Computed values

Compound  Functional  Remark  0 K thermochemical threshold energy [eV]
gas-phase ion-pair formation e⁻ + Ga(MeCp)Me2 → Ga(MeCp)Me⁺ + CH3⁻ + e⁻  r²SCAN-D4//ωB97X-D3(BJ)  not checked against measurements  8.38